First-principles data

Crystal & Space group & System & Theory & Remark & Result \\
\hline
Sn2TeS6 & P-31m & - & r2SCAN+D3(BJ) & - & unit-cell parameter a 6.426 Å; c lattice constant 5.971 Å \\
Y$_{3}$PdAg$_{2}$ & P4/mmm, No. 123 & - & DFT (PBEsol) & - & DOS within ~0.4 eV of E$_{F}$ 0.752 states/eV per atom \\
Y$_{2}$Ge$_{3}$ & Immm, No. 71 & neutral vacancy on the Ge sublattice (V$_\text{Ge}$) (9-fold site), 25 atoms/cell & DFT-LDA & - & DOS within ~0.4 eV of E$_{F}$ 0.391 states/eV per atom \\
Au$_{2}$In$_{2}$BiSb & P$\bar{4}$m2, No. 115 & substitutional Sn on the In site (Sn$_\text{In}$) (site 1 of 2), 12.5% Sn substitution & DFT (r2SCAN) & - & DOS within ~0.4 eV of E$_{F}$ 0.389 states/eV per atom \\
FeNiCu2 & P4mm & (110) surface, 7.1 Å film & DFT (PBEsol) & - & surface energy 2.21 J/m^2 \\
Bi$_{2}$SSeI$_{2}$ & - & substitutional Br on the I site (Br$_\text{I}$) (site 2 of 2) in a sheet, on 1 of 12 sublattice sites & DFT (PBEsol) & doubtful & electron affinity 4.48 eV \\
ordered Cd$_{0.8}$Zn$_{0.2}$Te(100) surface & I$\bar{4}$, No. 82 & 15.2 Å thick layer & N12-SX & - & IP 5.43 eV \\
PdZn$_{3}$ & Pm$\bar{3}$m, No. 221 & - & OFR2 & - & V/N 13.7 Å³/atom \\
LiSnBr$_{3}$(11$\bar{2}$0) surface & R3c, No. 161 & 14.4 Å thick layer & rev-vdW-DF2 & doubtful: it includes the strain energy of another functional's geometry & surface energy 0.27 J/m^2 \\
Ba$_{2}$Mg$_{4}$GaSn$_{3}$ & C222, No. 21 & substitutional Cd on the Mg site (Cd$_\text{Mg}$) (site 2 of 3), on 1 of 12 sublattice sites & DFT (r2SCAN) & - & energy of substitution 0.24 eV \\
PdCu3 & I4/mmm & (100) surface, 5.5 Å film & DFT (PBEsol) & - & surface energy 1.85 J/m^2 \\
TiV$_{5}$ & Cmmm, No. 65 & - & DFT (r2SCAN) & - & unit-cell parameter a 4.352 Å; b lattice parameter 12.65 Å; c lattice constant 3.024 Å; crystal density 6.035 g/cm3; nearest-neighbor distance averaged over all atoms 2.534 Å; smallest interatomic separation 2.494 Å \\